Computed values

Crystal, Symmetry, Functional, Result
orthorhombic La2ZrCo, "Pnma, orthorhombic", DFT (r2SCAN), nearest neighbours (Zr–Co) 2.44 Å; nearest neighbours (La–Co) 2.89 Å
orthorhombic Ag2AuZn4, "Cmmm, orthorhombic", DFT (r2SCAN), nearest neighbours (Zn–Zn) 2.59 Å; nearest neighbours (Ag–Zn) 2.65 Å; nearest neighbours (Au–Zn) 2.66 Å
La2Sc2In2O, I4/mmm, DFT (r2SCAN), nearest neighbours (Sc–O) 2.27 Å; nearest neighbours (La–O) 2.76 Å; nearest neighbours (Sc–In) 3.09 Å
cubic Mn2TiGe, "Fm-3m, cubic", DFT (r2SCAN), nearest neighbours (Mn–Ge) 2.63 Å; nearest neighbours (Mn–Ti) 2.63 Å